Task: estimate the ωB97M-V//ωB97X-D3(BJ) result for the product complex of the gas-phase abstraction CrO2Cl2 + SiH3 → CrO2Cl + SiH3Cl (doublet) (remark: not checked against measurements).
Answer: relative enthalpy ΔH at 298 K (isolated reactants taken as zero) -275.6 kJ/mol

Task: estimate the r2SCAN+rVV10//rev-vdW-DF2 result for CH$_{3}$CH$_{2}$I* decomposition to C$_{2}$H$_{5}$* + I* over Ru(0001) in the presence of coadsorbed ethylcyclopentadienyl (EtCp) at 1.9 nm⁻² (slab area 1.59 × 10⁻¹⁴ cm² per cell) (remark: the same calculation in rev-vdW-DF2 missed its lab check on clean surfaces' barriers; the clean surface's cell may differ in width; further bonds break past the saddle).
Answer: change in transition-state energy from the clean surface, with both energies relative to the gas 0.31 eV

Q: What does harmonic transition-state theory on RPBE//rev-vdW-DF2 give for CH$_{3}$CCHC(CH$_{3}$)O* → CH$_{3}$CCHCCH$_{3}$* + O* on Co/Si-terminated CoSi$_{2}$(110)?
A: The log10 of the forward rate constant in s⁻¹ at 200 °C is 5.2, the log10 of the forward rate constant in s⁻¹ at 300 °C is 6.5, the log10 of the forward rate constant in s⁻¹ at 400 °C is 7.4 and the common logarithm of the rate constant of the back reaction in s⁻¹ per site, at 300 °C and unit coverages is -6.8.

Task: estimate the DFT-HSE06 result for an Os substitutional on Zr in baddeleyite (ZrO$_{2}$) (charge +3, spin 1/2, about C1 symmetry, nucleus: O with 1 Os at 1.94 Å and 3 Zr at 2.28 to 2.49 Å, 1.94 Å from the atom with the most spin).
Answer: principal component of A(¹⁷O) with the smallest absolute value 7.99 MHz, principal component of A(¹⁷O) with the second-largest magnitude 11.7 MHz, ¹⁷O A-tensor eigenvalue of largest magnitude -38.4 MHz and core correction A$_{1c}$ to the ¹⁷O Fermi-contact hyperfine coupling 10.6 MHz

Q: What does PBE0-D3(BJ)/SMD//B3LYP-D4 give for the aqueous cleavage of the Si-O bond of SiF3-OSi(OH)3 (a cluster model of SiO2) by H3PO4 with H3O⁺ (3 further explicit waters, etchant at 1 mol/L, its parts already together, associative path) (remark: this method missed its lab check; in ωB97M-V/SMD it lies below a neighboring minimum, so is no barrier from that side)?
A: The first transition-state free energy with respect to infinitely separated reactants (silicon–oxygen bond formation and hydrogen transfer, 25 °C) is 30.1 kJ/mol.

Q: What does rev-vdW-DF2//r2SCAN+rVV10 give for the ligand transfer F* + Al(CH3)3 → CH3* + AlF(CH3)2, which hands CH3 to a top Hf atom (originally bonded to 6 F; already with 1 CH3 in place of as many F) on HfF$_{4}$(100) surface (periodic surface cell, 1.52 nm² in area) (remark: not checked against measurements)?
A: The adsorption energy E$_{ads}$ prior to reaction, with negative values for exothermic adsorption is -0.87 eV, the reaction energy before product desorption, relative to the separated reactants is -1.06 eV and the ΔE (separated reactants → separated products, most stable surface structure found) is 0.45 eV.

Q: What does DFT-r2SCAN give for an In atom (neighbours O at 2.06, 2.12, 2.13 and 2.31 Å; nearest metal Ga at 3.11 Å; 2.02 Å from the defect) with the most spin in its sphere at an O vacancy (charge +1; the missing O was bonded to 1 In and 2 Ga; nearest metals Ga at 2.0 Å, In at 2.0 Å, Ga at 2.5 Å, Ga at 3.0 Å and Ga at 3.4 Å) in indium gallium oxide (amorphous, 1 In per 2 Ga) (remark: a learned potential made the glass; this form is never the stable one in HSE06)?
A: The integrated s spin density within the atom's PAW sphere is 0.108 electrons, the p-orbital spin population in the atom's PAW sphere is 0.079 electrons and the atomic d spin population ρ$_{d}$ within the PAW radius is 0.009 electrons.

Q: What does ωB97M-V/C-PCM//B3LYP-D4 give for Ge-H oxidation of the Ge model cluster Ge(GeH$_{3}$)$_{2}$(OH)-H by HO$_{2}$⁻(aq) (with 3 more explicit water molecules and 1 mol dm⁻³ etchant, oxidation in more than one step, not the most favourable route found) (remark: this method missed its lab check; rough, as a constrained structure stands in for a saddle; probably too high, as this functional overestimates saddles with a long O-O bond; ωB97M-V's barriers for Ge and SiGe are far above those from measured etch rates)?
A: The effective activation Gibbs energy at 25 °C (maximum rise above the lowest preceding minimum, reactants included) is 112.0 kJ/mol.

Task: estimate the DFT-r2SCAN result for cubic ZnS (F-43m) with In at 6.25% of the Zn positions and a dopant density of 1.6 × 10²¹ /cm³ (periodic doping, neutral charge state, lattice vectors held at pristine r2SCAN values, -43m symmetry at the dopant) (remark: not checked against measurements).
Answer: avg. NN bond length at the In atom 2.599 Å, In off-center displacement 0.00 Å, total magnetization per dopant atom 0.93 Bohr magnetons and average first-shell distance around the replaced atom in the undoped lattice 2.334 Å

Task: estimate the DFT-PBEsol result for a C substitutional on Al in corundum (Al$_{2}$O$_{3}$) (q = -1).
Answer: separation between carbon and its 4th closest neighboring oxygen atom 2.21 Å, C–O stretching force constant for the 4th nearest O atom 0.5 eV/Å², separation between carbon and its 5th closest neighboring oxygen atom 2.33 Å, C–O stretching force constant for the 5th nearest O atom 0.8 eV/Å², separation between carbon and its 6th closest neighboring oxygen atom 2.60 Å and C–O stretching force constant for the 6th nearest O atom 1.1 eV/Å²

Task: estimate the BEEF-vdW on rev-vdW-DF2 geometries result for an ordered monolayer of the phosphonic acid C11H25O4P (R-PO(OH)2 → RPO3H* + ½ H2, R = 11-hydroxyundecyl) on bare Al(111) surface (coverage 4.15 molecules nm⁻², 2 per surface cell) (remark: not checked against measurements).
Answer: φ (uncoated substrate) 4.27 eV

Task: estimate the one-shot HSE06 on r2SCAN+rVV10 orbitals and geometries result for a freestanding rutile-type SnO$_{2}$ (P42/mnm) nanosheet with (110) faces and a thickness of 6 cation layers (2×1, bare, 1 Ge for Sn per cell (43 Å²), dopants in the cation layer just beneath the outermost one) (remark: not checked against measurements).
Answer: solution energy (taking up rutile GeO2 and giving off rutile SnO2) 0.574 eV per Ge

Task: estimate the DFT-r2SCAN result for C migration by the interstitial mechanism in Ru2Al3 (I4/mmm) (remark: not checked against measurements).
Answer: classical migration barrier in the [001] direction (no zero-point correction) 1.94 eV and zero-point-corrected activation energy for migration in the [001] direction 1.92 eV

Q: What does r2SCAN+rVV10 give for Pca2₁ Hf$_{0.5}$Zr$_{0.5}$O$_{2}$ with 6.25% La on cation sites and 3.12% Cl on anion sites (zero stress, one Hf$_{15}$Zr$_{15}$La$_{2}$O$_{62}$Cl$_{2}$ special quasirandom structure (SQS))?
A: The average Bader charge per La atom is 2.16 e, the average Bader charge per Hf atom is 2.72 e, the average Bader charge per Zr atom is 2.67 e, the average Bader charge per O atom is -1.35 e and the average Bader charge per Cl atom is -0.69 e.

Q: What does r2SCAN+rVV10//rev-vdW-DF2 give for Al(C$_{2}$H$_{5}$)$_{2}$F on the Al-terminated (10$\bar{1}$1) surface of Ni$_{2}$Al$_{3}$ (remark: the same calculation in rev-vdW-DF2 missed its lab check)?
A: The binding energy to the surface (negative if bound) is -2.05 eV and the formation energy relative to Al(s), CH$_{4}$(g), HF(g) and H$_{2}$(g) is -0.23 eV.

Q: What does r2SCAN+rVV10 give for a normal Ge-Ge bond close to the Ge(001)/GeO$_{2}$ interface in model 2 (0.0 Å into the Ge from interface 1, total charge 0, reaction: Ge-Ge + HF → Ge-F + H-Ge) (remark: one path at one site in one model; may include a change elsewhere in the stack; the products have a lower arrangement; not checked against measurements)?
A: The final-state energy relative to the isolated neutral site and gas-phase HF is 0.18 eV.